Calculated properties

We ran r²SCAN+D3(BJ)-ATM on the (001) surface of RhPt2Bi4 (C2/m) (12.1 Å film) (remark: doubtful: it includes the strain energy of another functional's geometry) and found that its surface energy γ is 1.2 J/m^2.

When the (10-10) surface of LiTl2TiCl6 (P-3m1) (17.8 Å film) is calculated with MS-PBEl (remark: doubtful: it includes the strain energy of another functional's geometry), the surface energy γ is 0.0 J/m^2.

When BiKO₂(100) (C2/c, No. 15) (6.4 Å slab) is calculated with GGA-PBEsol, the surface energy γ is 0.4 J/m^2.

When Al₅Ni₂TaTi₂(101) (P4/mbm, No. 127) (3.6 Å slab) is calculated with HSE06 (remark: doubtful: it includes the strain energy of another functional's geometry), the surface energy γ is 1.9 J/m^2.

We ran PET-OMat-S (machine-learned potential) on Co₅Fe₂Ti(100) (I4/mmm, No. 139) (3.9 Å slab) and found that its surface energy γ is 2.2 J/m^2.

We ran GGA-PBEsol on Sn₃InIr₂Ca₂(010) (Cm, No. 8) (10.8 Å slab) and found that its surface energy γ is 1.2 J/m^2.

We ran HSE06 on Pd₄W(001) (I4/m, No. 87) (3.8 Å slab) (remark: doubtful: it includes the strain energy of another functional's geometry) and found that its surface energy γ is 1.9 J/m^2.

We ran r²SCAN on Ca₂CdAsBi(010) (Cmc2₁, No. 36) (8.1 Å slab) and found that its surface energy γ is 0.8 J/m^2.

We ran vdW-DF3-opt2 on a (11-20)-oriented surface of lithium hexafluoroplumbate(IV) (P-31m, No. 162) (10.1 Å slab) (remark: doubtful: it includes the strain energy of another functional's geometry) and found that its surface energy γ is 0.9 J/m^2.

When the (010) surface of RbSbF3Br (P-1) (6.8 Å film) is calculated with HSE06, the surface energy γ is 0.1 J/m^2.

When AlHg₂AgS₄(100) (I-42m, No. 121) (5.8 Å slab) is calculated with r²SCAN, the surface energy γ is 0.4 J/m^2.

When Sc₅Se₄S(010) (Immm, No. 71) (8.0 Å slab) is calculated with HSE12s (remark: doubtful: it includes the strain energy of another functional's geometry), the surface energy γ is 0.4 J/m^2.

When the (11-20) surface of Sc2SbTe (R-3m) (8.2 Å film) is calculated with r²SCAN, the surface energy γ is 0.9 J/m^2.

When Sn₃Ni₃Au(010) (Cm, No. 8) (8.0 Å slab) is calculated with r²SCAN+rVV10 (remark: doubtful: it includes the strain energy of another functional's geometry), the surface energy γ is 1.5 J/m^2.

We ran EAM (force field) on AlAg₂(100) (P4/nmm, No. 129) (4.3 Å slab) and found that its surface energy γ is 1.1 J/m^2.

When CoSrNa₂O₄(100) (I-4, No. 82) (5.7 Å slab) is calculated with HSE06, the surface energy γ is 0.6 J/m^2.

We ran PET-OMAD-S (machine-learned potential) on VNb₃N₄(11-20) (P3m1, No. 156) (7.8 Å slab) and found that its surface energy γ is 1.4 J/m^2.

We ran GGA-PBEsol on wolframite-type ferrous molybdate(001) (4.9 Å slab) and found that its surface energy γ is 0.8 J/m^2.

We ran r²SCAN+SOC on Ru₂Ta(001) (I4₁/amd, No. 141) (12.0 Å slab) (remark: doubtful: it includes the strain energy of another functional's geometry) and found that its surface energy γ is 2.9 J/m^2.

We ran MEAM (force field) on the (001) surface of Ni5Cu4 (I4/mmm) (7.0 Å film) and found that its surface energy γ is 1.6 J/m^2.

We ran HSE06 on Ni₄Rh(110) (I4/m, No. 87) (11.9 Å slab) (remark: doubtful: it includes the strain energy of another functional's geometry) and found that its surface energy γ is 1.6 J/m^2.

We ran GGA-PBEsol on In₂Ag₆Au₃(100) (C2/m, No. 12) (8.7 Å slab) and found that its surface energy γ is 1.1 J/m^2.

When MnV₂Ti₂(110) (I4/mmm, No. 139) (8.5 Å slab) is calculated with WC (remark: doubtful: it includes the strain energy of another functional's geometry), the surface energy γ is 2.5 J/m^2.

When the (101) surface of rutile VO2 (P42/mnm) (7.2 Å film) is calculated with GGA-PBEsol, the surface energy γ is 1.1 J/m^2.